Computed values

gaseous CrCp(NH2)⁺, cation of: amido(cyclopentadienyl)chromium; ωB97M-V//ωB97X-D3(BJ); ground-state spin multiplicity 4
gaseous NiBrCl; ωB97M-V//ωB97X-D3(BJ); ground-state spin multiplicity 3